{"formula": "rhombohedral PtNiCu₂", "sg": "R-3m, #166", "xc": "LAK", "Fermi-surface average of vF [10⁵ m/s]": 4.814}
{"formula": "PtAu", "sg": "P-6m2", "case": "+0.75% biaxial strain in the (0001) plane", "xc": "GGA-PBE", "Fermi-surface average of vF [10⁵ m/s]": 7.036}
{"formula": "tetragonal Ti₂RuFe", "sg": "P4/mmm, #123", "xc": "LDA", "Fermi-surface average of vF [10⁵ m/s]": 3.548}
{"formula": "PbSnBi2", "sg": "P3m1", "case": "+1.5% biaxial strain in the (0001) plane, other dimensions held", "xc": "GGA-PBE", "remark": "doubtful", "Fermi-surface average of vF [10⁵ m/s]": 5.503}
{"formula": "CrB-type CaSi", "sg": "Cmcm, #63", "case": "at 2 GPa", "xc": "r²SCAN", "remark": "doubtful", "Fermi-surface average of vF [10⁵ m/s]": 3.682}
{"formula": "tetragonal CuGaO₂", "sg": "I4mm, #107", "case": "at 12 GPa", "xc": "r2SCAN+D3(BJ)", "Fermi-surface average of vF [10⁵ m/s]": 5.588}
{"formula": "monoclinic AuGaSSe", "sg": "Cm, #8", "xc": "PBE+D3(BJ)", "Fermi-surface average of vF [10⁵ m/s]": 2.919}
{"formula": "orthorhombic CoNiGeSi", "sg": "Pmm2, #25", "xc": "LAK", "Fermi-surface average of vF [10⁵ m/s]": 3.127}
{"formula": "monoclinic ordered Sn₀.₅Ge₀.₅", "sg": "C2/m, #12", "case": "+1.5% (010) biaxial strain", "xc": "GGA-PBEsol", "remark": "doubtful", "Fermi-surface average of vF [10⁵ m/s]": 8.760}
{"formula": "GaAlNSb", "sg": "R3m", "xc": "rVV10", "remark": "doubtful", "Fermi-surface average of vF [10⁵ m/s]": 8.957}
{"formula": "cubic CuAl₃", "sg": "Pm-3m, #221", "xc": "GGA-PBE", "remark": "doubtful", "Fermi-surface average of vF [10⁵ m/s]": 12.86, "Hill-averaged Poisson ratio": 0.333, "longitudinal acoustic velocity (polycrystalline average) [km s⁻¹]": 5.955}
{"formula": "cubic PdCd₃", "sg": "Pm-3m, #221", "xc": "GGA-PBE", "Fermi-surface average of vF [10⁵ m/s]": 11.40, "Hill-averaged shear modulus GH [GPa]": 23.29, "E_Hill [GPa]": 63.76, "C11 [GPa]": 96.38, "C12 [GPa]": 73.54, "C44 [GPa]": 37.38}
{"formula": "orthorhombic Mo₂RhPt", "sg": "Pmm2, #25", "case": "+1.6% (100) biaxial strain", "xc": "r²SCAN", "remark": "doubtful", "Fermi-surface average of vF [10⁵ m/s]": 4.233}
{"formula": "cubic AuAg", "sg": "Pm-3m, #221", "xc": "LDA", "remark": "doubtful", "Fermi-surface average of vF [10⁵ m/s]": 11.80}
{"formula": "hexagonal ordered TiSi₀.₅Ge₀.₅", "sg": "P-6m2, #187", "case": "-0.8% (0001) biaxial strain", "xc": "LDA", "Fermi-surface average of vF [10⁵ m/s]": 2.936, "half-trace of the in-plane stress tensor (compression negative) [GPa]": -0.778}
{"formula": "tetragonal FeAl₂", "sg": "I4/mmm, #139", "case": "in the unit cell of RuAl₂", "xc": "LDA (VWN)+SOC", "Fermi-surface average of vF [10⁵ m/s]": 1.852}